Simulation summary

a-SiO₂ (4.1 OH/nm²), Mo(CO)6 adsorbed on a full inhibitor layer of acetic acid (bound by AcOH + OH* → C2H3O2* + H2O; 3.4 per nm²), slab cell with a surface area of 1.45 nm² by transition-state theory on ωB97M-V//r2SCAN+rVV10 (remark: not checked against measurements; one patch of a glass that a learned potential made; the slab has a lower form; with estimated vibrations) → Arrhenius activation energy Ea,des for desorption of the intact molecule, T = 250 °C 0.64 eV, log10 of the rate coefficient for molecular desorption in s⁻¹ at 150 °C 8.8, log10 of the rate coefficient for molecular desorption in s⁻¹ at 250 °C 10.3, log10 of the rate coefficient for molecular desorption in s⁻¹ at 350 °C 11.3